At the r2SCAN meta-GGA level, W2CoPt (space group Pmmm) shows a density of 17.96 g/cm³, a mean distance to the nearest neighbour of 2.621 Å, a lattice constant a of 2.712 Å, a lattice constant b of 3.868 Å, a lattice constant c of 5.478 Å and a mean distance from the Co site to its 12 nearest neighbours of 2.697 Å.
According to HSE06+D3, CI<sub>4</sub> (space group Cmc2<sub>1</sub>, orthorhombic) has a density of 3.965 g/cm³, a mean distance to the nearest neighbour of 2.149 Å, a lattice constant a of 11.54 Å, a lattice constant b of 11.37 Å, a lattice constant c of 6.631 Å and a mean distance from the I site to its first shell of neighbours of 2.150 Å. In the lab, CI4 (phase not stated) shows a density of 4.34 g/cm³.
At the r2SCAN meta-GGA level, YAlGaN3 (space group Imm2) shows a density of 5.750 g/cm³, a mean distance to the nearest neighbour of 2.084 Å, a lattice constant a of 3.076 Å, a lattice constant b of 4.605 Å, a lattice constant c of 9.281 Å and a mean distance from the Al site to its 6 nearest neighbours of 2.148 Å.
At the DFT (PBEsol) level, Ag6InSn2 (space group C2/m) shows a density of 9.253 g/cm³, a mean distance to the nearest neighbour of 2.787 Å, a lattice constant a of 8.896 Å, a lattice constant b of 4.670 Å, a β of the conventional cell of 110.0 ° and a mean distance from the Ag site to its first shell of neighbours of 2.916 Å.
According to DFT (PBEsol), PdMn<sub>3</sub> (space group Imm2, orthorhombic) has a density of 9.909 g/cm³, a mean distance to the nearest neighbour of 2.444 Å, a lattice constant a of 2.540 Å, a lattice constant b of 8.099 Å, a lattice constant c of 4.419 Å and a mean distance from the Mn site to its 12 nearest neighbours of 2.522 Å.
At the r2SCAN meta-GGA level, 2H-SiC (space group P6<sub>3</sub>mc, hexagonal) shows a density of 3.223 g/cm³, a mean distance to the nearest neighbour of 1.882 Å, a lattice constant a of 3.074 Å, a lattice constant c of 5.047 Å and a mean distance from the C site to its 4 nearest neighbours of 1.886 Å. Experiment gives it a density of 3.2 g/cm³ (2H wurtzite, single crystal, X-ray density, X-ray diffraction) and a = 3.08, c = 5.05 Å (2H (wurtzite)).
At the DFT (PBEsol) level, CoPtBa<sub>2</sub>Sb<sub>2</sub> (space group P-6m2, hexagonal) shows a density of 7.593 g/cm³, a mean distance to the nearest neighbour of 2.905 Å, a lattice constant a of 4.474 Å, a lattice constant c of 9.741 Å and a mean distance from the Co site to its 3 nearest neighbours of 2.583 Å.
At the DFT (PBEsol) level, zinc-blende HgSe shows a density of 8.000 g/cm³, a mean distance to the nearest neighbour of 2.661 Å, a lattice constant a of 6.146 Å and a mean distance from the Hg site to its 4 nearest neighbours of 2.661 Å. When HgSe (F-43m) is measured, the density is 8.266 g/cm³ (tiemannite) and a = 6.08 Å (zincblende).
According to r2SCAN meta-GGA, CrMn<sub>5</sub> (space group Cmmm, orthorhombic) has a density of 8.519 g/cm³, a mean distance to the nearest neighbour of 2.362 Å, a lattice constant a of 3.899 Å, a lattice constant b of 11.83 Å, a lattice constant c of 2.762 Å and a mean distance from the Mn site to its first shell of neighbours of 2.541 Å.
According to r2SCAN meta-GGA, tetragonal Ru<sub>2</sub>Si<sub>3</sub> (space group P-4c2, tetragonal) has a density of 6.913 g/cm³, a mean distance to the nearest neighbour of 2.328 Å, a lattice constant a of 5.572 Å, a lattice constant c of 8.864 Å and a mean distance from the Ru site to its first shell of neighbours of 2.500 Å. Measurements on it find a density of 6.96 g/cm³ (tetragonal, 300 K) and a = 5.52 Å (tetragonal).
According to r2SCAN+rVV10, GeSe (space group P6<sub>3</sub>mc, hexagonal) has a density of 4.498 g/cm³, a mean distance to the nearest neighbour of 2.564 Å, a lattice constant a of 4.731 Å, a lattice constant c of 5.776 Å and a shortest distance from Ge to another atom of 2.564 Å. Measurements on GeSe (orthorhombic, Pnma) find a density of 5.6 g/cm³ (298 K).
At the r2SCAN meta-GGA level, Bi<sub>4</sub>SiSe<sub>8</sub> (space group F-43m, cubic) shows a density of 6.203 g/cm³, a mean distance to the nearest neighbour of 2.611 Å, a lattice constant a of 11.70 Å and a mean distance from the Bi site to its 9 nearest neighbours of 3.293 Å.
According to r2SCAN meta-GGA, Al<sub>3</sub>CuPt (space group Imm2, orthorhombic) has a density of 7.908 g/cm³, a mean distance to the nearest neighbour of 2.600 Å, a lattice constant a of 3.108 Å, a lattice constant b of 3.411 Å, a lattice constant c of 13.45 Å and a mean distance from the Pt site to its 14 nearest neighbours of 2.853 Å.
At the r2SCAN+D3(BJ) level, Ge<sub>6</sub>H<sub>22</sub>N<sub>2</sub>O<sub>6</sub>P<sub>2</sub> (space group P2<sub>1</sub>/c, monoclinic) shows a density of 2.279 g/cm³, a mean distance to the nearest neighbour of 1.346 Å, a lattice constant a of 6.113 Å, a lattice constant b of 8.766 Å, a lattice constant c of 17.54 Å and a β of the conventional cell of 93.26 °.
According to r2SCAN meta-GGA, LiZrPdIn (space group P-43m) has a density of 7.530 g/cm³, a mean distance to the nearest neighbour of 2.764 Å, a lattice constant a of 6.556 Å and a mean distance from the In site to its 8 nearest neighbours of 2.840 Å.
At the r2SCAN meta-GGA level, Ta2W3Ga (space group Cmmm) shows a density of 16.65 g/cm³, a mean distance to the nearest neighbour of 2.743 Å, a lattice constant a of 4.425 Å, a lattice constant b of 13.30 Å, a lattice constant c of 3.333 Å and a mean distance from the Ga site to its 14 nearest neighbours of 2.939 Å.
At the r2SCAN meta-GGA level, Au<sub>3</sub>CoC<sub>6</sub>N<sub>6</sub> (space group P-31m, trigonal) (remark: doubtful: two programs disagree under PBEsol) shows a density of 4.524 g/cm³, a lattice constant a of 6.991 Å, a lattice constant c of 6.989 Å and a mean distance from the Au site to its 2 nearest neighbours of 1.954 Å.
According to r2SCAN meta-GGA, FeCaSi<sub>2</sub> (space group Cmcm, orthorhombic) has a density of 3.581 g/cm³, a mean distance to the nearest neighbour of 2.522 Å, a lattice constant a of 4.231 Å, a lattice constant b of 17.01 Å, a lattice constant c of 3.920 Å and a mean distance from the Si site to its first shell of neighbours of 2.378 Å.
According to DFT (PBEsol), Ga<sub>2</sub>Ag<sub>2</sub>Eu (space group I4/mmm, tetragonal) has a density of 8.382 g/cm³, a mean distance to the nearest neighbour of 2.692 Å, a lattice constant a of 4.327 Å, a lattice constant c of 10.73 Å and a mean distance from the Eu site to its 16 nearest neighbours of 3.374 Å.
According to r2SCAN meta-GGA, AlBiTe (space group Cmc21) has a density of 5.948 g/cm³, a mean distance to the nearest neighbour of 2.678 Å, a lattice constant a of 3.825 Å, a lattice constant b of 16.53 Å, a lattice constant c of 6.421 Å and a mean distance from the Te site to its 3 nearest neighbours of 2.651 Å.
At the r2SCAN+rVV10 level, Pd<sub>2</sub>CrO<sub>6</sub> (space group C2/m, monoclinic) (AFM stacking of FM (110) layers) shows a density of 5.974 g/cm³ and a mean distance to the nearest neighbour of 1.965 Å.
At the HSE06 hybrid DFT level, CuAgSc2S3Te (space group Cm) shows a density of 4.071 g/cm³, a mean distance to the nearest neighbour of 2.441 Å, a lattice constant a of 8.404 Å, a lattice constant b of 8.452 Å, a lattice constant c of 6.908 Å and a β of the conventional cell of 126.2 °.
According to DFT (PBEsol), NbPt7 (space group Fm-3m) has a density of 19.86 g/cm³, a mean distance to the nearest neighbour of 2.783 Å, a lattice constant a of 7.872 Å and a mean distance from the Pt site to its 12 nearest neighbours of 2.783 Å.
At the r2SCAN meta-GGA level, Co<sub>7</sub>Ti<sub>2</sub> (space group C2/m, monoclinic) (remark: doubtful) shows a density of 7.822 g/cm³, a mean distance to the nearest neighbour of 2.343 Å, a lattice constant a of 4.444 Å, a lattice constant b of 8.276 Å, a lattice constant c of 6.274 Å and a β of the conventional cell of 110.7 °.